Simulation summary

Si: the Si(001) surface with 1 Cl and 2 Ge added, structure 4fabb9; PBEsol; energy from the start: -0.97 eV